Simulation summary

* Bi3Ga5O12 (Ia-3d), Sn on Bi's site, in the growth that favours it most: r²SCAN with HSE06 band edges formation energy (charge +1, Fermi level at VBM) -0.44 eV